First-principles data

Formula & Space group & Theory & Volume per atom [Å3/atom] \\
\hline
ZrGe (zirconium monogermanide) & P63/mmc, hexagonal & LDA & 20 \\